Computed values

Calculations on CuNaS [P4/nmm, #129] (biaxial ε∥ = +2%, (001) plane) with LDA yield an electron band mass of 0.11 mₑ.
With PBE, we obtain for AgNaClBr [P3m1] (remark: doubtful: it includes the strain energy of another functional's geometry) a formation energy of -1.18 eV atom⁻¹.
Calculations on PtSnSe₄ [P-3m1, #164] with rVV10 yield a DOS near EF (about ±0.2 eV) of 0.186 states/eV per atom.
Calculations on Pb₃CdTe₄ [Pm-3m, #221] (biaxial ε∥ = +1.6%, (001) plane) with PBEsol (remark: doubtful: the k-mesh, or the interpolation on it, may be too coarse) yield a DOS near EF (about ±0.2 eV) of 0.099 states/eV per atom.
Calculations on K₂TeO₃ [P-3, #147] (ε_biax = -4.5% in the (0001) plane, all other strains zero) with PBEsol yield an average nearest-neighbor distance of 2.124 Å, a smallest first-neighbour distance of oxygen of 1.870 Å and a longest O–neighbour distance in the first coordination sphere of 1.870 Å.
Calculations on a sheet of VTe2 (+2% biaxial strain in its plane) with LDA yield an E_vac − EF of 4.90 eV.
Calculations on a sheet of WReS4 with r2SCAN yield an average nearest-neighbor distance of 2.388 Å, a thickness between the outermost atoms of 3.144 Å, a cell length a of 3.237 Å, a lattice parameter b of 5.518 Å and a W-site bond length averaged over the 6 nearest neighbours of 2.413 Å.
With LDA, we obtain for AlB7N8 [Imm2] (at 8 GPa) an electron band mass of 0.87 mₑ.
With SevenNet-l3i5 (machine-learned potential), we obtain for InGaN2 [P3m1] (+1% biaxial strain in the (0001) plane) a strain energy of 2.409 meV atom⁻¹ and an average in-plane stress (tensile positive) of 2.736 GPa.
With PBEsol, we obtain for ordered Cd₀.₅Zn₀.₅S [Cm, #8] a volume of 21.8 A^3/atom.
Calculations on ZnNiGe₂ [P-3m1, #164] with PET-OMat-S (machine-learned potential) yield a bulk modulus K of 87 GPa.
Calculations on ScAsO₄ [I-4, #82] with PBEsol yield a lowest optical phonon frequency at Γ (imaginary shown as negative) of 63.73 cm^-1, an ε∞ (isotropic average) of 2.438, a directionally averaged long-wavelength refractive index of 1.561 and a birefringence (ne − no) of 0.005.
With PET-OMat-S+D3(BJ) (machine-learned potential), we obtain for Sn₂AgIrHf₂ [R3m, #160] a formation energy of -0.46 eV atom⁻¹.
With LDA, we obtain for PbV₃ [P6₃/mmc, #194] (biaxial ε∥ = -1%, (0001) plane) a DOS near EF (about ±0.2 eV) of 1.434 states/eV per atom.
With GFN1-xTB (tight binding), we obtain for In4GaP3As2 [R3m] (+1.2% biaxial strain in the (0001) plane) a strain energy of 2.432 meV atom⁻¹ and an average in-plane stress (tensile positive) of 1.221 GPa.
With LAK, we obtain for GeSi3C3Sn [Cm] (+1% biaxial strain in the (100) plane, other dimensions held) a calculated Eg of 0.00 eV.